Computed values

trigonal AgBiAsI (space group P3m1), (11-20) surface plane, 8.5 Å film | PBE0@PBE | ionisation energy 5.85 eV